Calculations on Ga$_{2}$AlAs$_{2}$Sb in #8 (-2.25% uniaxial strain along [001]) with DFT (PBE) yield a mean atomic volume of 25 Å³ per atom.
With DFT (PBEsol), we obtain for Y2O2Se in I4/mmm a mean atomic volume of 17 Å³ per atom.